Calculated properties

Na migration by the vacancy mechanism in CuAl2 (I4/mcm) (on Al's site, paired with a vacancy of Al) was studied in r²SCAN, where its local magnetic moment on Na in the most stable configuration equals 0.0 Bohr magnetons, its defect-induced volume change upon relaxation, lowest-energy state equals -0.2 Å3, its nearest sodium-aluminum separation in the lowest-energy state equals 2.88 Å and its nearest sodium-copper separation in the lowest-energy state equals 3.21 Å.